Computed values

Fe2Co4InAl (R-3m), (0001) in-plane biaxial strain of +2.4% by DFT (PBEsol) => net magnetization 1.26 μB/atom
Sb2RuFeO6 (R3) by revTPSS => net magnetization 0.40 μB/atom
LaBi2FeO6 (R3) by r2SCAN meta-GGA => net magnetization 0.50 μB/atom
SrBeTiPb2 (P4/nmm), (001) in-plane biaxial strain of -0.75% by MS2 (remark: doubtful) => net magnetization 0.37 μB/atom
Co2Pd2SiGe (Pm) by vdW-DF-cx => net magnetization 0.17 μB/atom
TiVO4 (I-4m2), uniaxial strain ∥ [001]: +2.4% by HSE06 hybrid DFT => net magnetization 0.17 μB/atom
FeCo2Ni (P4/mmm) by DFT (PBE) => net magnetization 1.63 μB/atom
MgCuGaAl3O8 (R3m) by DFT (PBEsol) => net magnetization 0.07 μB/atom
RuNi2Cd (Fm-3m) by vdW-DF => net magnetization 0.62 μB/atom
BaSrMn2O6 (P4/mmm), on the lattice of BaSrTa2O6 by rSCAN => net magnetization 0.69 μB/atom
Zr4Cr3N7 (C2/m), uniaxial strain ∥ [100]: -1% by DFT (PBEsol) => net magnetization 0.50 μB/atom
NaRh3Cr2O8 (R3m) by r2SCAN meta-GGA => net magnetization 0.00 μB/atom